First-principles data

| Formula | Space group | Case | Functional | Result |
|---|---|---|---|---|
| K₂Ag₂GeS₄(0 0 1) surface | Fddd | 20.7 Å film | HSE12s | theoretical min. direct gap 3.103 eV |
| Ge₂STe | Pmc2₁ | 2D sheet, 1 layer | HISS | theoretical min. direct gap 1.636 eV; harmonic average of the effective mass of holes over crystal directions 0.825 m_e |